Simulation summary

CaAuZn3 (C2/c), neutral Au vacancy, 30-atom cell by PBEsol => density of states within about 0.4 eV of the Fermi level 0.448 states/eV per atom
Ti4C2SSe (P-6m2, no. 187) by HSE06 => density of states within about 0.4 eV of the Fermi level 0.235 states/eV per atom
Ba2Mg4GaSn3 (C222, no. 21), magnesium-site zinc (ZnMg) (site 2 of 3), 1 in 12 by r2SCAN => density of states within about 0.4 eV of the Fermi level 0.330 states/eV per atom
Sc2In3GaN6 (P3m1), neutral Ga-on-In antisite (site 1 of 3), 36-atom cell, from the pure elements by LDA (remark: doubtful: it includes the strain energy of another functional's geometry) => formation energy -0.19 eV
SrZnSi (P63/mmc) by PBEsol => volume 23.1 Å³/atom
WMoS2Te2 (P2/m, no. 10) by GW (G0W0 from r2SCAN) => calculated band gap 0.67 eV
Nb2IrPdSi2 (Pmc21), Zn substituting for Si (site 1 of 2), 1 in 8 by r2SCAN+SOC => density of states within about 0.4 eV of the Fermi level 0.430 states/eV per atom
HgZn5Se6 (R3, no. 146), neutral zinc self-interstitial (Zn_i), 24-atom cell by GW (G0W0 from PBEsol) => calculated widest gap near the Fermi level 1.095 eV, calculated gap between filled and empty levels 1.095 eV
YMnAu4, (110)-cut slab, about 8 Å thick by AM05 => magnetic moment 0.70 μB/atom
enargite-type Cu3PS4, copper-site chromium (CrCu) (site 1 of 2), 8.33% Cr by HSE06 => lattice constant a 7.370 Å, lattice constant b 6.338 Å, lattice constant c 6.104 Å, mean distance from the doped site to its 4 nearest neighbours 2.458 Å, change in volume per atom 1.276 %
Cd2Hg4Se3Te3 (Cm, no. 8), mercury-site indium (InHg) (next to 2 Se and 2 Te), 1 in 12 by PBEsol (remark: doubtful) => substitution energy -0.21 eV
Ta3Mo8 (C2/m), Nb substituting for Ta (site 2 of 2), 1 in 9 by rev-vdW-DF2 => density of states within about 0.4 eV of the Fermi level 0.503 states/eV per atom